Simulation summary

Ba2Ag4Sn2SeS5Te2 (space group P1) was studied in DFT-PBEsol, where its cell volume per atom equals 27 A^3/atom. Al substituting for Zn (next to 4 Te) in Hg2Zn2STe3 (space group Cm) (1 in 8) was studied in r²SCAN+D3(BJ) (remark: doubtful: it includes the strain energy of another functional's geometry), where its substitution energy E_sub equals 0.6 eV. Within DFT (r2SCAN), the Pb3Se3SnTe(110) surface (space group P4mm, tetragonal) (15.7 Å slab) is found to have a mean distance to the closest neighbouring atom of 2.889 Å, a geometric slab thickness excluding atomic radii of 12.54 Å and a separation of the closest pair of atoms of 2.741 Å. Ta substituting for Cu in TiCu2Al (space group Fm-3m) (1 in 16) was studied in hybrid DFT (HSE06), where its electronic DOS in a window of about ±0.4 eV centered on the Fermi energy equals 0.328 states/eV per atom. Within DFT-PBEsol, a Bi dopant on a Pt site in B20 AlPt (space group P213, cubic) (1 out of 16) is found to have an electronic DOS in a window of about ±0.4 eV centered on the Fermi energy of 0.239 states/eV per atom. A Sb dopant on a Nb site (next to 1 C and 5 N) in C2N6Nb3Ti5 (space group Pm, monoclinic) (1 out of 6) was studied in DFT (r2SCAN), where its electronic DOS in a window of about ±0.4 eV centered on the Fermi energy equals 0.389 states/eV per atom. Within hybrid DFT (HSE06), Ga substituting for Al in LaYAl2 (space group P4/mmm) (1 in 16) is found to have a substitution energy E_sub of -0.3 eV. Within DFT (r2SCAN), the (11-20) surface of Mg3Au2Ag2 (space group R-3m) (9.2 Å film) is found to have a theoretical bandgap energy of 0.0 eV. The (0001) surface of FeCu2Al4 (space group R-3m) (13.2 Å film) was studied in DFT (r2SCAN), where its net magnetization equals 0.1 μB per atom. Within DFT-PBEsol, a Sb dopant on a Si site (4-fold site) in Ca2Cu4MgSi3 (space group P-4m2, tetragonal) (1 out of 12) is found to have a substitution energy E_sub of -0.4 eV. the LiNaTe(010) surface (space group Pnma, orthorhombic) (9.1 Å slab) was studied in DFT-PBEsol, where its surface energy γ equals 0.4 J m-2. Within hybrid DFT (HSE06), the Au3TiZn3(0001) surface (space group R-3, rhombohedral) (12.0 Å slab) (remark: doubtful) is found to have a WF of 4.1 eV. Within TASK, the (010) surface of RbAgH2Br4 (space group I222) (4.0 Å film) is found to have an ionization energy of 6.1 eV. Within DFT-PBEsol, the Mo3Ta2(0001) surface (space group R-3m, rhombohedral) (13.9 Å slab) is found to have a WF of 3.9 eV. Within HSE12s, the (010) surface of MnFeGe (space group Pmmn) (7.5 Å film) is found to have an electronic DOS in a window of about ±0.2 eV centered on the Fermi energy of 0.238 states/eV per atom, a spin polarization near the Fermi level of 18.20 % and a maximum atom-resolved spin moment of 4.429 Bohr magnetons. Within OFR2, a neutral In-site vacancy in InNi3S2Sn (space group R-3m, rhombohedral) (28 atoms per supercell, pure elements as reference) (remark: doubtful) is found to have a defect formation energy of 1.5 eV.